Calculated properties

According to r²SCAN, Sr3Cu3Zn2 [#63] has an unscreened free-carrier plasma energy ħω_p of 3.24 eV, a smallest eigenvalue of the unscreened plasma frequency tensor of 2.33 eV, a lowest plasmon energy ħω_pl of 5.76 eV, a localised surface plasmon Q factor (−ε1/ε2) for 633 nm light of 0.99, a solar absorptance of an opaque sample of 30 % and a light transmittance τv of a 10 nm layer of 41 %.